Q: What does DD-RSH-CAM give for a substitutional Cr impurity at the La site in A-type La2O3?
A: The Cr–O nearest-neighbour bond length for charge 0 is 1.86 angstrom, the distance of the Cr atom from the lattice site, charge 0 is 0.70 angstrom, the Cr–O nearest-neighbour bond length for charge -1 is 2.00 angstrom, the distance of the Cr atom from the lattice site, charge -1 is 0.94 angstrom, the Cr–O nearest-neighbour bond length for charge -3 is 1.98 angstrom and the distance of the Cr atom from the lattice site, charge -3 is 1.01 angstrom.

Q: What does RPBE//r2SCAN+rVV10 give for the etch step *Hf + *OH + HF(g) + H2O(g) → *Hf-F + H2O(g) + H2O(g) (HF turning OH into H2O, with H2O as the proton's relay) on aminated monoclinic HfO2(001), with 3.8 bridging NH2 and 3.8 bridging OH per nm² (1.06 nm² cell) (remark: not checked against measurements; other bonds change too; the surface is metastable, as it has a lower form)?
A: The energy of reaction between the separated reactants and the separated products is -0.50 eV, the final-state energy before desorption, relative to the separated reactants is -0.90 eV and the total desorption energy of both volatile products is 0.40 eV.

Q: What does r2SCAN give for a Ga atom (bonded to 4 O; 3.52 Å from the defect) at interstitial H (charge -1; as a hydroxyl; nearest metals Ga at 2.3 Å, In at 2.6 Å, Ga at 2.7 Å, In at 3.0 Å and Ga at 3.5 Å) in a-In-Ga-O (cation ratio In:Ga = 2:1) (remark: such values missed their lab check; a learned potential made the glass; it may ionize in a larger cell; metals trap two of the electrons, and in HSE06 such forms are almost never as stable as charge +1; includes a lasting rearrangement of the glass)?
A: The gallium-71 quadrupolar coupling C_Q is 32.2 MHz and the quadrupolar asymmetry is 0.30.

Q: What does r2SCAN+rVV10 give for a bilayer of α-In2Se3 (fourfold side down) on α-In2Se3 (fourfold side up) in AcBbA AbBcA stacking (sites lettered from the bottom, anions in capitals) (remark: not checked against measurements; a layer's own planes slip at some shifts, so it may keep its form only by symmetry)?
A: The ΔE relative to AcBbA BcCaB stacking is 90.70 meV per unit cell and the vertical separation between the closest atomic planes of neighboring layers is 3.911 angstrom.

Task: estimate the r2SCAN result for an O atom (bonded to 3 In; 3.95 Å from the defect) at interstitial H (charge -1; as H on metal; nearest metals Zn at 1.6 Å, Zn at 1.7 Å, In at 3.0 Å, Zn at 3.3 Å and In at 3.4 Å) in amorphous In-Zn oxide (In:Zn = 2:1) (remark: such values missed their lab check; a learned potential made the glass; usually not the lowest form at this charge).
Answer: ¹⁷O QCC (C_Q) 3.85 MHz and quadrupolar asymmetry 0.12

Q: What does HSE06 + Boltzmann transport with a constant mean free path give for Lu3Ru (Pnma) (r2SCAN structure, axes c < a < b) (remark: not checked against measurements)?
A: The transverse ordinary magnetoresistance Δρ/ρ0 (three-axis mean, B × mean free path = 100 T·nm) is 4.8 %, the transverse ordinary magnetoresistance Δρ/ρ0 (three-axis mean, B × mean free path = 1000 T·nm) is 110 %, the longitudinal orbital magnetoresistance Δρ/ρ at Bℓ = 100 T nm, averaged over three axes is 2.6 % and the longitudinal orbital magnetoresistance Δρ/ρ at Bℓ = 1000 T nm, averaged over three axes is 47 %.

Q: What does HSE06 (relaxed in HSE06) + transition-state theory with r2SCAN prefactors give for H_i defect in amorphous In-Ga-Zn oxide, cation ratio In:Ga:Zn = 3:2:1 (174-atom sample no. 8) (remark: a learned potential made the glass; the activation energy is too high, to judge by measurements)?
A: The base-10 logarithm of the defect diffusivity in cm²/s at 100 °C in the +1 charge state is -15.7, the base-10 logarithm of the defect diffusivity in cm²/s at 200 °C in the +1 charge state is -12.8, the base-10 logarithm of the defect diffusivity in cm²/s at 300 °C in the +1 charge state is -10.9 and the base-10 logarithm of the defect diffusivity in cm²/s at 400 °C in the +1 charge state is -9.6.

Task: estimate the r2SCAN+rVV10 result for HCl adsorbate on the clean (111) surface of copper (coverage 1.14 per nm², intact).
Answer: net QTAIM charge of the adsorbate -0.01 e and adsorbate-induced work-function shift, Δφ -0.13 eV

Task: estimate the rev-vdW-DF2 result for CH2N(ads) on RhAl(110) with Al/Rh termination.
Answer: nearest surface Rh distance from adsorbate C 2.28 angstrom, nearest surface Al distance from adsorbate N 1.87 angstrom, nearest surface Rh distance from adsorbate N 2.11 angstrom, carbon–hydrogen bond length in the adsorbate 1.10 angstrom and carbon–nitrogen bond length in the adsorbate 1.34 angstrom

Q: What does r2SCAN-D4//ωB97X-D3(BJ) give for the gas-phase dissociative ionization e⁻ + Zn(OH)(Me-amd) → Zn(OH)⁺ + Me-amd + 2 e⁻ (Me-amd: N,N'-dimethylacetamidinato) (remark: not checked against measurements)?
A: The thermodynamic threshold energy at 0 K is 12.29 eV.

Task: estimate the r2SCAN result for Si dangling bond with two Si and one O back bonds near the Si(001)/HfO2 interface (0.5 Å into the Si from interface 1, the upper (001) face of Si against HfO2) (remark: one site in one model; the same calculation in HSE06 failed its lab check).
Answer: effective Hubbard correlation energy U of the defect at charge 0 0.79 eV

Task: estimate the RPBE on rescaled PBEsol geometries result for the [1-10] step on the (110) surface of WSi2 (C11b structure, unreconstructed, one layer high, from the vicinal (3 3 -2) surface with terraces 11.7 Å wide, second lowest-energy edge termination in PBEsol at midway chemical potentials, whose least coordinated atom is Si with 5 neighbours, stoichiometric) (remark: the same calculation in r2SCAN+rVV10 missed its lab check; the unreconstructed terrace may be unstable against steps).
Answer: step formation energy E_step per unit cell along the step 385 meV and ledge energy per unit length 84.1 meV/Å